Computed values

crystal & space group & theory & result \\
\hline
triclinic (C4H8O2S2)(C4H6O4) & P-1 & r2SCAN+rVV10 & electron effective mass at 14° from [10−1] 1.9 m_e; electron effective mass at 19° from [1−10] 2.5 m_e; electron effective mass at 14° from [111] 6.6 m_e \\
hexagonal ScZnSn & P63/mmc & r2SCAN & lightness (L*) 76; CIELAB a* 3; CIE 1976 b* coordinate 0.00; C*ab 3 \\
orthorhombic SrIn4Ga2 & Cmmm & r2SCAN & absorption cross section per unit volume of a small sphere in water from 400 to 700 nm 9.8 μm²/μm³; absorption cross section per unit volume of a small sphere in water from 700 to 1350 nm 2.7 μm²/μm³ \\
monoclinic Sr2PtSnO6 & P21/c & r2SCAN & mean Sr Bader volume 15.5 Å^3; mean Pt Bader volume 12.3 Å^3; mean Sn Bader volume 9.6 Å^3; mean O Bader volume 12.6 Å^3 \\
monoclinic WMoC & P21/c & r2SCAN & D(EF) with spin-orbit interaction 0.50 per eV per atom \\
monoclinic Cu2Au8Al & C2/m & r2SCAN & plasma frequency 7.12 eV; rms electron group velocity at EF 10.7 ×10⁵ m/s; λ × ρ0 10.8 ×10⁻¹⁶ Ω m²; lowest Drude plasma frequency 6.80 eV; max. plasma freq. 7.53 eV; ρ × λ (best axis) 9.75 ×10⁻¹⁶ Ω m² \\
TaRh6Ga5 & Cmmm & r2SCAN & lightness (L*) 75; CIELAB a* 0.00; CIE 1976 b* coordinate -1; C*ab 1 \\
rhombohedral CeEuN2 & R-3m & r2SCAN & magnitude of CQ(N) 0.218 MHz; position of the highest-frequency peak in the nitrogen NQR spectrum 0.163 MHz \\